KAg2I3 (space group Cmcm); GGA-PBEsol (remark: without LO-TO splitting); highest phonon wavenumber at q = 0 (without LO–TO splitting): 164 cm-1
C15 TaV2 (space group Fd-3m), +1% uniaxial strain along [001]; MACE-MPA-0 (machine-learned potential) (remark: without LO-TO splitting); highest phonon wavenumber at q = 0 (without LO–TO splitting): 240 cm-1